- LaLuH₄ (P4/nmm), 2:2 superlattice: PET-OMat-S (machine-learned potential) formation energy -0.65 eV atom⁻¹
- InBPSb (Pmm2): PET-OMat-S (machine-learned potential) formation energy 0.05 eV atom⁻¹
- V4C3 (C2/m): r2SCAN+rVV10 (remark: doubtful: it includes the strain energy of another functional's geometry) formation energy -0.59 eV atom⁻¹
- ordered ZnSe₀.₅Te₀.₅ (Pmn2₁): PBEsol formation energy -0.52 eV atom⁻¹